Simulation summary

Compound & Symmetry & Theory & Shear elastic modulus [GPa] & Young's modulus (Y) [GPa] \\
\hline
SrNb2O4 & Pbcm & r²SCAN+rVV10 & 82 & 212 \\
Sc-Co compound Sc5Co2 & No. 15 & r2SCAN meta-GGA & 23 & 63 \\
LaAl5 & P6/mmm & r2SCAN meta-GGA & 37 & 95 \\
zirconium tantalum antimonide (ZrTaSb) & No. 62 & r2SCAN meta-GGA & 69 & 178 \\
Zr-Mn-Ni compound Zr2Mn3Ni & No. 194 & r2SCAN meta-GGA & 77 & 186 \\
Sc3Ir3GaGe2 & P-62m & r2SCAN meta-GGA & 90 & 230 \\
Mg-Ag-Tl compound Mg6Ag5Tl & No. 123 & r2SCAN meta-GGA & 22 & 58 \\
thorium hafnium nitride (ThHf2N4) & No. 63 & r²SCAN+rVV10 & 133 & 334 \\
lithium strontium rhenium nitride (LiSr2ReN4) & No. 11 & r²SCAN+rVV10 & 47 & 120 \\
V2AlN & P63/mmc & GGA-PBEsol & 136 & 329 \\
Zr2Ge & P-62m & r2SCAN meta-GGA & 73 & 183 \\
TiPo & No. 194 & r2SCAN meta-GGA & 28 & 72 \\